Computed values

[ωB97M-V/SMD//B3LYP-D4] second transition state in the aqueous oxidation of the Si-Si bond of SiH2(OH)-Si(SiH3)(GeH3)2 (a cluster model of SiGe) by HO2⁻, 3 further explicit waters, etchant at 1 mol/L, multistep oxidation; at this point: Si-O forms, Si-Si breaks, O-O breaks and H transfer: Si-Si WBO (bond to leaving group) = 0.63, intrinsic atomic orbital (IAO) charge on the Si center = 1.06 e, IAO charge on the leaving Si = -0.13 e
[a mean-field microkinetic model on r2SCAN+rVV10//rev-vdW-DF2 (worse than guessing on published processes)] thermal ALD cycle Rh(acac)(CO)₂ / purge / O₃ / purge for Rh on Rh(111), doses: 10 Pa for 2 s then 100 Pa for 10 s, with 5 s purges, acac: acetylacetonate (remark: this model missed its lab check; the model has no sink for the precursor's carbon, so any that stays limits growth; the slab's lower magnetic state isn't used; no growth of Rh, with solid RhO2 favoured; that may be false, as this functional puts deposition too far uphill): net GPC (Rh, 100 °C) = 0.00 atoms/nm²
[HSE06 hybrid DFT] monoclinic HfO2 in P21/c, Sr on Hf's site, net spin 0 μB at charge 0 and 1 μB at charge -1, in a metastable form at charge 0 (remark: one charge is never the lowest (negative U)): generalised configuration coordinate offset ΔQ between the 0 and -1 charge states = 5.06 amu^½ Å, max. atomic displacement, 0/-1 = 0.55 Å
[ωB97M-V//ωB97X-D3(BJ)] the gas-phase dissociative ionization e⁻ + Co(EtCp) → Co + EtCp⁺ + 2 e⁻ (remark: not checked against measurements; unsure, as CCSD(T) disagrees; a ground state's spin is unsure): minimum energy thermochemically required for the reaction at 0 K = 10.87 eV
[HSE06-D3//r2SCAN+rVV10] B₂H₆ adsorbate on dimerized Si₀.₅Ge₀.₅(100), 2×1 reconstruction, every dimer atom carrying exactly one H, non-dissociative adsorption, θ = 0.82 nm⁻² (remark: not checked against measurements; one random arrangement of the alloy): adsorption energy, defined as E(adsorbate/surface) − E(surface) − E(free adsorbate) = -0.27 eV
[ωB97M-V/SMD//B3LYP-D4] the fourth intermediate in the aqueous cleavage of the Si-N bond of Si(NH2)3-NHSi(OH)3 (a cluster model of silicon nitride) by OH⁻, 3 further explicit waters, etchant at 1 mol/L, associative path; at this point: adduct: Si-N Wiberg bond order (bond to the leaving group) = 0.41, intrinsic atomic orbital (IAO) charge on the Si center = 1.71 e, IAO charge on the leaving N = -0.95 e, Wiberg index of the Si–O bond just formed = 0.88
[PBEsol on HSE06 geometries] wurtzite ZnO in P63mc, Al on Zn's site next to a vacancy of Zn, charge +1, spin 1, about Cs symmetry, nucleus: O with 3 Zn at 1.89 to 1.91 Å, 3.47 Å from the atom with the most spin: ¹⁷O hyperfine coupling (A_xx + A_yy + A_zz)/3 = -4.41 MHz, ¹⁷O dipolar hyperfine coupling T (A∥ = a_iso + 2T) = -8.77 MHz, oxygen-17 quadrupole coupling constant (QCC) = 1.63 MHz, atomic spin population (Voronoi partitioning) = 0.128 electrons
[r2SCAN meta-GGA] amorphous In2O3, In atom (bonded to 5 O; 3.19 Å from the defect) at interstitial H (charge -1; as H on metal; nearest metals In at 1.9 Å, In at 2.0 Å, In at 2.9 Å, In at 3.0 Å and In at 3.2 Å) (remark: such values missed their lab check, which had only other elements; a learned potential made the glass; usually not the lowest form at this charge; the sign means little, as η is near 1): C_Q(¹¹⁵In) = 156 MHz, η_Q = 0.99
[ωB97M-V//ωB97X-D3(BJ)] gas-phase negative ion formation via e⁻ + SeBr₂ → SeBr⁻ + Br (remark: not checked against measurements): minimum energy thermochemically required for the reaction at 0 K = -0.52 eV
[HSE06-D3(BJ)//r2SCAN+rVV10] low-cristobalite SiO₂(101) surface with 4.9 F per 100 Å², etch step (*O)SiF3 + CF4(g) → *OCF3 + SiF4(g) (CF4 breaking the last Si-O back bond; once the site has reacted with 2 HF), 1.63 nm² supercell (remark: not checked against measurements): adsorption energy E_ads before reaction (negative = exothermic) = -0.09 eV, relative energy of the separated products (separated reactants = 0) = 0.06 eV, adsorbed product complex energy with respect to the isolated reactants = -0.12 eV, desorption energy E_des of the volatile product = 0.18 eV
[ωB97M-V//ωB97X-D3(BJ)] gas-phase dissociation Cu(dmap)⁻ → Cu⁻ + dmap, dmap: 1-dimethylamino-2-propoxo (remark: not checked against measurements): dissociation energy D_0 = 2.40 eV
[CCSD(T)//PBE0-D3(BJ)] gas-phase reaction AlH2(OMe) → AlH3 + HCHO (remark: not checked against measurements): enthalpy change of the reaction at 298 K = 221.8 kJ mol⁻¹